Calculated properties

Mo (110), bare, reaction Hf(NEtMe)4 → C12H31HfN4* + H* (by C-H scission; Hf(NEtMe)4 = tetrakis(ethylmethylamido)hafnium), 1.12 nm² of surface per supercell / r2SCAN+rVV10 (remark: crowded by its periodic images) / transition-state Bader charge of the reacting Mo atom: 0.19 e / transition-state Bader charge of the reacting C atom: 0.18 e / transition-state Bader charge of the reacting H atom: -0.20 e